DFT results

| Formula | Symmetry | System | Functional | Remark | Substitution energy E_sub [eV] |
|---|---|---|---|---|---|
| CuCr2Te4 | I41/amd | bismuth-for-copper substitution (Bi_Cu), 1 in every 4 substituted | HSE06 hybrid DFT | - | 0.85 |
| SbP5 | Cm | tellurium-for-phosphorus substitution (Te_P) (site 2 of 5), 1 in every 30 substituted | DFT-LDA | doubtful: it includes the strain energy of another functional's geometry | 0.39 |
| VTaCSi | P-3m1 | nitrogen-for-carbon substitution (N_C) (next to 6 V), 1 in every 8 substituted | r2SCAN meta-GGA | - | -0.88 |
| Ni2Si3 | P63/mmc | platinum-for-nickel substitution (Pt_Ni), 1 in every 12 substituted | DFT (PBEsol) | - | -0.14 |
| ilmenite NiTiO3 | R-3 | Lu substituting for Ti, 1 in 8 | r2SCAN+rVV10 | not the ground state | 1.41 |
| Ca2BiAsO6 | Cmc21 | antimony-for-bismuth substitution (Sb_Bi), 1 in every 4 substituted | MACE-MPA-0 (machine-learned potential) | - | -0.30 |
| MnNi7 | Fm-3m | titanium-for-manganese substitution (Ti_Mn), 1 in every 4 substituted | DFT (PBEsol) | - | -1.27 |
| SrSi7P10 | P1 | germanium-for-phosphorus substitution (Ge_P) (site 3 of 10), 1 in every 20 substituted | HSE06 hybrid DFT | doubtful: it includes the strain energy of another functional's geometry | 1.55 |
| InAl5P3Sb3 | P3m1 | lead-for-indium substitution (Pb_In), 1 in every 4 substituted | DFT-LDA | doubtful: it includes the strain energy of another functional's geometry | 0.71 |
| molybdenum diphosphide | Cmc21 | vanadium-for-molybdenum substitution, 1 in every 12 substituted | OFR2 | doubtful: it includes the strain energy of another functional's geometry | -0.10 |
| ScHfRuNi | F-43m | Au substituting for Ru, 1 in 8 | DFT (PBEsol) | - | 0.38 |
| Sc3Zn4Si2 | P31m | germanium-for-silicon substitution (Ge_Si), 1 in every 6 substituted | HSE06 hybrid DFT | - | -0.08 |